Crystal  Symmetry  Functional  Result
W3BC  #63  r2SCAN  number of electrons in occupied 5d states per W atom 4.9; mean energy of the filled tungsten 5d states measured from the Fermi level -4.02 eV; number of electrons in occupied 2p states per B atom 2.6; mean energy of the filled boron 2p states measured from the Fermi level -4.72 eV; number of electrons in occupied 2p states per C atom 3.3; mean energy of the filled carbon 2p states measured from the Fermi level -5.93 eV
Mg2PdAl6  #164  r2SCAN  spectral extent of optical hyperbolicity 0.00 eV; mean imaginary dielectric constant ε₂ due to interband transitions at wavelengths of 800 to 2500 nm 58
K2NpSnCl8  #10  r2SCAN+U  size of the spin moment per neptunium atom with spin-orbit interaction included 2.73 Bohr magnetons; net spin moment with SOC 2.87 μB per formula unit
Heusler Pd2MnGe  Fm-3m  r2SCAN  ε2^inter(3 eV) 10; ε2^inter(5 eV) 8.3